Simulation summary

MoGeSi [I4mm], neutral Mo vacancy (V_{Mo}), 27-atom supercell, referenced to the pure elements; MACE-MPA-0 (machine-learned potential); formation energy 2.44 eV
CdSnSi2O6 [C2/c], neutral Si antisite on the Cd site (Si_{Cd}), 40-atom supercell, referenced to the pure elements; DFT-r2SCAN; formation energy 1.05 eV